Simulation summary

rhombohedral Pb4GeTe5 in R-3m was studied in PET-OMat-S (machine-learned potential), where its enthalpy of formation equals -0.33 eV/atom.
Within r²SCAN+rVV10, beta-KrF2 in P42/mnm (at 2 GPa) is found to have an atomic volume of 17.6 A^3/atom.
Within DFT-LDA, trigonal HfTi2Te6 in P-31m (P-31m order with 67% unlike pairs) is found to have a calculated band gap Eg of 0.00 eV.
rhombohedral LiYTi2O6 in R3 (-0.5% uniaxial strain along [11-20]) was studied in HSE06 hybrid DFT, where its effective mass of electrons equals 2.43 m₀.
Within MACE-MPA-0 (machine-learned potential), Hf3VNi4 in P4/mmm (remark: without LO-TO splitting) is found to have a highest-frequency Γ mode without LO–TO splitting of 195 cm⁻¹.
monoclinic Y4In2O in P21/m (+1% biaxial strain in the (001) plane) was studied in MACE-MPA-0 (machine-learned potential), where its ΔE vs. the undeformed cell equals 1.300 meV atom⁻¹ and its mean in-plane stress σ∥ (positive = tensile) equals 0.765 GPa.
tetragonal Ag8Al in I4/mmm was studied in DFT (PBEsol), where its elastic stiffness constant C44 equals 52.63 GPa, its ν (Hill average) equals 0.370, its vL (polycrystal) equals 4.070 km/s, its transverse sound velocity vt of the polycrystalline aggregate equals 1.848 km/s and its θD^el equals 243.8 K.
tetragonal FeSn4 in P4/mcc was studied in N12 (remark: without LO-TO splitting), where its highest-frequency Γ mode without LO–TO splitting equals 266 cm⁻¹.